DFT results

At the HSE06 ΔSCF on r2SCAN+rVV10 geometries level, a C atom (in CH4GaO; bonded to 3 H and Ga) of the adsorbed product of the step O-GaMe2* + H2O → O-GaMe(OH)* + CH4 (earlier: GaMe3 binds at O-H and loses Me as CH4) on (101) surface of α-cristobalite SiO<sub>2</sub> with a single-silanol density of 4.9 nm⁻² (adsorbed at an areal density of 0.61/nm²) (remark: not checked against measurements; the product may have lower forms) shows a C 1s XPS chemical shift vs. gas-phase Ga(CH3)3 (C bonded to 3 H and Ga) of 0.44 eV.